Within rev-vdW-DF2, SiH₄ adsorbed on Si-terminated IrSi(011) (b < a < c) precovered with 5.1 F nm⁻² (A = 1.57 nm²) (remark: an adsorbed state may be short-lived; it may split as it lands) is found to have a shortest H-Ir distance (adsorbate H, surface Ir) of 1.88 Å and a longest silicon-hydrogen bond length in the adsorbate of 1.57 Å.